| Compound | Symmetry | System | Functional | Remark | Result | observed |
|---|---|---|---|---|---|---|
| calcium nitride bromide(11-20) slab | R-3m, no. 166 | slab thickness = 5.5 Å | PBE+D4 | - | calculated minimum direct energy gap 0.676 eV | - |
| Sn₂GeSi | C2/m, no. 12 | - | MACE-MPA-0 (machine-learned potential) | - | bulk modulus B0 54 GPa | - |
| AlGaF₆ | P4/mmm, no. 123 | neutral point defect Alᵢ, 32-atom simulation cell | DFT (PBEsol) | - | largest displacement of a host atom 0.179 angstrom | - |
| iron | I4/mmm, no. 139 | neutral point defect V_{Fe}, 32-atom supercell, elemental reference states | DFT (PBE) | - | formation energy E_f 2.09 eV | Fe (α, Im-3m): vacancy formation energy = 1.6 eV (paramagnetic) |
| InGaAs₂(11-20) slab | P3m1, no. 156 | slab thickness = 4.1 Å | DFT (PBEsol) | - | ionisation energy 5.43 eV | - |
| In₃P₂As | P3m1, no. 156 | neutral point defect V_{As}, 24-atom simulation cell | DFT (PBEsol) | - | average outward relaxation of the first-neighbor shell around the defect -0.192 angstrom; largest displacement of a host atom 0.338 angstrom | - |
| orthorhombic lead dichloride(100) slab | - | slab thickness = 7.5 Å | HSE06@PBE | - | calculated minimum direct energy gap 3.759 eV | bulk PbCl2 (orthorhombic, Pnma): band gap = 4.86 eV (5 K, from n=1 and n=2 excitons, assumed hydrogenic, exciton series) |
| WTaSe₃Te | P3m1, no. 156 | point defect Sb_{W}, 1 of 4 replaced | optB88-vdW | doubtful: it includes the strain energy of another functional's geometry | substitution energy E_sub 3.06 eV | - |
| 4H-germanium(0001) slab | P6₃/mmc, no. 194 | H-capped slab of thickness 13.1 Å | HSEsol | - | calculated minimum direct energy gap 0.870 eV | - |
| Li₄AgAuF₁₀ | Amm2, no. 38 | - | PBE+D3(BJ) | doubtful: it relaxed to a cell whose proportions differ from the given one's by over 8% | V/N 13.4 Å³/atom | - |
| PtTe | R-3m, no. 166 | point defect Sb_{Te}, 25% Sb substitution | rev-vdW-DF2 | - | electronic DOS in a window of about ±0.4 eV centered on the Fermi energy 0.525 states/eV per atom | - |
| InGaSc₂O₆ | Cm, no. 8 | - | DFT (PBEsol) | - | V/N 11.8 Å³/atom | - |